Task: estimate the GGA-PBEsol result for orthorhombic iron tetraboride.
Answer: longest Fe–X distance (X = first-shell neighbor) 2.230 Å

Task: estimate the GGA-PBEsol result for monoclinic Fe$_{3}$Ni$_{3}$C$_{2}$ (C2) (uniaxial strain ε = -4.5% along [001]).
Answer: longest Fe–X distance (X = first-shell neighbor) 1.885 Å and mean strain normal to the load axis 1.678 %